First-principles data

crystal  system  method  remark  reaction threshold energy from thermochemistry at 0 K [eV]
gas-phase dissociative ionization e⁻ + Ta(NMe2) → Ta⁺ + NMe2 + 2 e⁻  -  B2GP-PLYP-D3(BJ)//ωB97X-D3(BJ)  not checked against measurements; spin-contaminated; an atom's spin-orbit lowering may be too small  11.23
gas-phase dissociative ionization e⁻ + Mo(NtBu)2 → Mo(NtBu)⁺ + NtBu + 2 e⁻  -  ωB97M-V//ωB97X-D3(BJ)  not checked against measurements; a ground state's spin is unsure  10.54
the gas-phase dissociative ionization e⁻ + BMe2(NSi2H6) → BMe2 + NSi2H6⁺ (rearranged) + 2 e⁻  -  r²SCAN-D4//ωB97X-D3(BJ)  not checked against measurements  11.39
ionizing collision of an electron with a free AlOCl$_{2}$ molecule producing AlOCl + Cl⁺ + 2e  -  ωB97M-V//ωB97X-D3(BJ)  not checked against measurements  16.30
reaction PH$_{2}$(SiH$_{3}$)(g) + e⁻ → PH(SiH$_{3}$)⁺(g, rearranged) + H⁻(g) + e⁻  -  CCSD(T)//ωB97X-D3(BJ)  not checked against measurements  10.46
gas-phase ion-pair formation e⁻ + GeH3(OiPr) → GeH2(OiPr)⁺ + H⁻ + e⁻  -  ωB97M-V//ωB97X-D3(BJ)  not checked against measurements  9.76
gas-phase dissociative electron attachment e⁻ + Mg(NEtMe)(OH) → Mg(OH)⁻ + NEtMe  -  r²SCAN-D4//ωB97X-D3(BJ)  not checked against measurements  1.64
ionizing electron–RhBr(CO)$_{3}$ collision in the gas phase that yields the RhBr(CO)$_{2}$ cation, a neutral CO fragment and 2 free electrons  -  PBE0-D3(BJ)//ωB97X-D3(BJ)  not checked against measurements  10.56
gas-phase dissociative electron attachment e⁻ + NMe2Pr → nPr⁻ + NMe2  parent molecule: N,N-dimethylpropylamine  ωB97M-V//ωB97X-D3(BJ)  not checked against measurements  3.35
the gas-phase dissociative electron attachment e⁻ + PHF2 → PHF + F⁻  -  CCSD(T)//ωB97X-D3(BJ)  not checked against measurements  1.85
gas-phase dissociative ionization e⁻ + La(vinyl)Cl2 → La(vinyl)Cl + Cl⁺ + 2 e⁻  -  ωB97M-V//ωB97X-D3(BJ)  not checked against measurements  18.43
electron-impact ion-pair formation from gas-phase IrOF$_{2}$ giving IrF$_{2}$⁺ and O⁻  -  ωB97M-V//ωB97X-D3(BJ)  not checked against measurements  13.08